ordered Hf0.5Ti0.5O2 [P-4m2, #115] was studied in BLYP, where its theoretical smallest direct gap equals 2.368 eV.